Simulation summary

Within r²SCAN+U, LiFeF5 (C2/c) is found to have a m_e* of 6.10 m₀. CuFe2Ti3(PO4)6 (P1) was studied in r²SCAN+U, where its m_e* equals 27.00 m₀. Within r²SCAN, CsCr(SeO4)2 (P-3) is found to have a m_e* of 7.30 m₀. C28H36N2 (P-1) was studied in r²SCAN+rVV10, where its m_e* equals 6.60 m₀. RbNi(CN)2Br (I4/mmm) was studied in r²SCAN, where its m_e* equals 6.00 m₀. Within r²SCAN, CaPdO3 (P2_1/m) is found to have a m_e* of 2.70 m₀. RbCrP2Se4S3 (C2) was studied in r²SCAN+rVV10, where its m_e* equals 5.00 m₀. CmSi3N5 (P2_12_12_1) was studied in r²SCAN, where its m_e* equals 45.00 m₀.